PBEsol at r2SCAN's lattice run on ferroelectric orthorhombic hafnium oxide, H(i)-H(i) complex, q = -2, point group C1 finished: bond length H-Hf (the shortest at the defect, 96-site cell, one k-point) = 1.908 Å, mean distance from H to 2 Hf neighbours (for the defect's H with the longer distance to its nearest Hf, 96-site cell, one k-point) = 1.981 Å